monoclinic MgBe4TeSe4 (space group No. 4) by r2SCAN+rVV10 → modulus of rigidity 40 GPa, E-modulus 101 GPa
NaHoTi2O6 (space group Pmn21) by HSE06 (remark: 4f levels left out) → computed energy gap 4.09 eV
monoclinic Gd2MgNiO6 (space group No. 14) by r2SCAN → volume per atom 10.9 A^3/atom
orthorhombic ZnV2O4(OH)2 (space group No. 62) by r2SCAN+U → volume per atom 9.4 A^3/atom